Q: What does r²SCAN give for trigonal Fr3RbK2Bi2 (space group P3m1, no. 156)?
A: The average volume per atom is 54 Å^3/atom.

Task: estimate the PBEsol result for TiCu3 (space group Fm-3m).
Answer: average volume per atom 13 Å^3/atom